Computed values

Compound	Space group	System	Functional	Remark	Result
Cd5 O1 S4	I4̄m2	-	PBEsol	without LO-TO splitting	top zone-centre optical mode 364 cm-1
Co2FeSi	Fm-3m	+5.4% shear strain between [001] and [110]	MACE-MPA-0 (machine-learned potential)	-	elastic strain energy 15.35 meV/atom; shear stress 8.230 GPa